Q: What does PBEsol give for the point defect Ba_Cs (site 1 of 2) in cesium rhodium fluoride Cs3RhF6 in R-3 (1 out of 9)?
A: The substitution energy is -1.23 eV.

Q: What does r2SCAN give for a neutral Pt vacancy in SrZr2Pt2 in I4/mmm (25-atom cell)?
A: The mean outward relaxation of the nearest neighbours around the defect is 0.014 Å and the maximum displacement of a host atom from its unrelaxed position is 0.066 Å.

Q: What does r2SCAN give for LiTiSi2O6 pyroxene?
A: The cell volume per atom is 10.5 Å3/atom.

Task: estimate the r2SCAN result for the point defect V_Si (q = 0) (next to 3 Ni, 6 Si and 1 Ti) in titanium cobalt nickel silicide Ti2CoNi2Si10 in R-3m (supercell of 45 atoms).
Answer: density of states N(E) averaged over approximately EF ± 0.4 eV 0.328 states/eV per atom